Simulation summary

- single-silanol-terminated (101) surface of α-cristobalite SiO2 with a hydroxyl density of 4.9 nm⁻², etch step (*O)3Si(NH2) + HF(g) + H2O(g) → (*O)2SiF(NH2) + *OH + H2O(g) (HF breaking the Si-O back bond, with H2O as the proton's relay), A_cell = 1.63 nm²: HSE06-D3(BJ)//r2SCAN+rVV10 (remark: r2SCAN+rVV10 missed its lab check on barriers; a proton is already shared or passed in the adsorbed state; other bonds change too) activation energy E_a with respect to the adsorbed reactant state 1.45 eV